First-principles data

orthorhombic CaHfO3 (space group Pnma); r²SCAN; shear modulus: 101 GPa; E: 253 GPa; Poisson's ratio: 0.25; ρ: 6.98 g cm⁻³; bulk modulus (K): 170 GPa; universal elastic anisotropy index: 0.06
Zr2SiAs3 (space group P-4m2); r²SCAN; electron occupation of the 4d subshell per zirconium atom: 3.1; occupied Zr 4d band centre relative to E_F: -2.66 eV; electron occupation of the 3p subshell per silicon atom: 2.7; electron occupation of the 4s subshell per arsenic atom: 1.6; occupied As 4s band centre relative to E_F: -11.01 eV; electron occupation of the 4p subshell per arsenic atom: 3.6
ScZrAl2 (space group Pmmm); r²SCAN; d ln μ/d ln V of the magnetic moment μ: 2.95; bulk modulus (K): 92.2 GPa
NaNpO4 (space group Cmmm); r²SCAN; energy separation between the two highest valence bands: 0.34 eV